First-principles data

tetragonal RbSb2O5F (space group I41md) / r²SCAN+rVV10 / formation energy: -1.89 eV/atom
tetragonal NaBF4 (space group I-42m) / HSE06 hybrid DFT / formation energy: -3.09 eV/atom [expt.: NaBF4 (Cmcm): formation enthalpy = -1844.7 kJ/mol (298 K)]
tetragonal Sr5Cr4O9 (space group I-4m2) / r2SCAN meta-GGA / formation energy: -2.53 eV/atom
HoMn6GaGe5 (space group Cmm2) / r2SCAN meta-GGA / formation energy: -0.28 eV/atom
orthorhombic Fe2O3 (space group Pnma) / r²SCAN+U+rVV10 / formation energy: -1.66 eV/atom [expt.: Fe2O3 (α, R-3c): formation enthalpy = -824.2 kJ/mol (298 K)]
rhombohedral ScTiNi2Sn2 (space group R3m) / r2SCAN meta-GGA / formation energy: -0.61 eV/atom
Mn3NiPt2Sb3 (space group Imm2) / r2SCAN meta-GGA / formation energy: -0.52 eV/atom
cubic ThSe (space group Fm-3m) / r2SCAN meta-GGA / formation energy: -1.72 eV/atom